Task: estimate the r2SCAN result for Ir<sub>2</sub>Ru (#71).
Answer: r2SCAN full-QHA average linear CTE at 300 K 7.1 ppm/°C and percentage of the positive CTE contribution offset by negative-Grüneisen modes at 300 K (r2SCAN) 0.00 %

Task: estimate the r2SCAN+rVV10, with independent particles result for Sn<sub>2</sub>Al<sub>2</sub>Ac<sub>3</sub> (#71).
Answer: thin-film extinction coefficient (k) at λ = 248 nm 2.41 and 248 nm refractive index (RI) of the film 1.35

Task: estimate the r2SCAN result for VScO<sub>3</sub> (#73) (remark: the magnetic order is undecided).
Answer: net magnetization 0.4 μB per atom

Task: estimate the r2SCAN result for the (012) face of Mo<sub>3</sub>Ti (#71).
Answer: surface energy σ 3.2 J/m^2